Calculated properties

We ran MACE-MPA-0 (machine-learned potential) on CoSc₄ [I4/m] (remark: without LO-TO splitting) and found that its ω_max(Γ) is 203 cm^-1.

When ZrSnTaSe4Te2 [Cm] is calculated with PET-OMAD-S (machine-learned potential) (remark: doubtful: the cell and its end members may not have kept one structure), the ΔH_mix relative to Sn₂TaSe₄Te₂ (C2/m) and Zr₂TaSe₄Te₂ (C2/m) is -2.915 meV atom⁻¹.

When Sn₃V [I4/mmm] is calculated with HSE06 hybrid DFT, the mean atomic volume is 23.5 A^3/atom.

We ran WC+SOC on Lu₃MgC [Pm3̄m] (on the lattice of MgY3C) and found that its density of states within about 0.2 eV of the Fermi energy is 1.136 states/eV per atom.

We ran HISS on Mn₂DyO₆ [P3̄1m] and found that its net magnetic moment μ is 0.00 μB per atom.

We ran PET-MAD-S 1.6 (machine-learned potential) on GaZnMg₂Ba [I4mm] and found that its bulk elastic modulus is 33 GPa.

When YKSe₂ [R3m] is calculated with r2SCAN meta-GGA, the ΔEf is -2.04 eV per atom.

When CdAuCs₂I [P4/nmm] is calculated with DFT (PBEsol) (remark: without LO-TO splitting), the ω_max(Γ) is 133 cm^-1.

When Mg3Zn3Y4Mn2 [I4/mmm] is calculated with HISS, the theoretical energy gap is 0.00 eV.

When CsLiSnF6 [P312] (on the lattice of CsLiTiF6) is calculated with DFT (PBEsol), the theoretical energy gap is 5.53 eV.

When HfZnCu₂Se₄ [I4̄] is calculated with DFT (PBEsol), the mean atomic volume is 22.4 A^3/atom.

When CdMg₂TeSe₂ [Cc] is calculated with DFT (PBEsol), the bulk elastic modulus is 45 GPa.

When Au3Ag2 [C2/m] (at 8 GPa) is calculated with DFT (PBEsol) (remark: without LO-TO splitting), the ω_max(Γ) is 181 cm^-1.

We ran SevenNet-l3i5 (machine-learned potential) on Zn₃HgSeTe₃ [Pmm2] and found that its arithmetic mean of the Voigt and Reuss shear moduli is 17.43 GPa, its modulus of elasticity (Hill average) is 46.07 GPa, its Poisson's ratio (Voigt–Reuss–Hill average) is 0.322, its longitudinal sound velocity vl (polycrystalline) is 3.319 km/s, its isotropic aggregate VS is 1.702 km/s and its Debye temperature from elastic constants is 183.4 K.

When Ga₄SrO₇ [C2/c] (+1.6% uniaxial strain along [001], other dimensions held) is calculated with MACE-MPA-0+D3(BJ) (machine-learned potential) (remark: without LO-TO splitting), the ω_max(Γ) is 759 cm^-1.

When GaIn₃SbAs₃ [R3m] is calculated with DFT (PBEsol), the mean atomic volume is 28.3 A^3/atom.